According to r2SCANh, NaAu(CN)₂ [No. 166] has a net magnetization of 0.00 μB per atom.

At the PBEsol, at 300 K with vibrations level, CsCd₃ScS₅ [No. 160] shows a PBEsol volume at room temperature including vibrational effects of 25.18 Å³/atom.

At the r2SCAN level, CoNi₂H₂ [No. 164] (species: H2, start: crystal) (remark: the crystal is unstable) shows an average E_des (full H₂ desorption) of -0.40 eV per molecule.

According to r2SCAN+rVV10, RhTeCl [No. 194] has a ΔHf of -0.68 eV per atom.

According to PBE, Li2CaGeO4 [Pmn21] has a crystal density of 3.27 g/cm^3 and a cohesive energy of 4.91 eV per atom.

At the r2SCAN+D4 level, (SOCl₂)(PO₂Cl₃) [No. 8] shows a net magnetization of 0.00 μB per atom.

At the r2SCAN level, NdHO [No. 62] shows a crystal density of 7.27 g/cm^3 and an energy relative to competing phases of 12 meV atom⁻¹.

According to r2SCAN+rVV10, LaSiI [P-3m1] has a calculated Eg of 0.00 eV.